Simulation summary

With GGA-PBEsol, we obtain for the (100) Mo2WGe6 surface (No. 69) (4.7 Å film) a calculated electronic band gap of 0.0 eV.
With r²SCAN, we obtain for a zirconium atom occupying a hafnium lattice site (ZrHf) in Pt3Hf2Mg2 (No. 166) (1 in 8) a substitution energy E_sub of 0.1 eV.
With HSE12s, we obtain for Ga2MoTi2 (No. 127) a density of electronic states g(E) within roughly 0.2 eV on either side of the Fermi level of 0.504 states/eV per atom.
With DFT-LDA, we obtain for the (11-20) IrCdRbCl6 surface (No. 149) (13.0 Å film) an E_vac − E_CBM of 5.4 eV.
Calculations on neutral antisite hafnium on the tantalum sublattice (HfTa) (site 2 of 3) in Ta5HfC6 (No. 123) (48-atom cell, from the pure elements) with r²SCAN (remark: doubtful) yield a formation energy of -0.9 eV.
With GAM, we obtain for CoNb (No. 62) a density of electronic states g(E) within roughly 0.2 eV on either side of the Fermi level of 0.855 states/eV per atom.
Calculations on the (11-20) Hf2CSn surface (No. 160) (6.6 Å film) with GGA-PBEsol yield a vacuum work function of 3.6 eV.
With GGA-PBEsol, we obtain for the neutral yttrium vacancy (VY) in Al2Au2Y (No. 139) (25-atom cell, from the pure elements) a formation energy of 3.9 eV.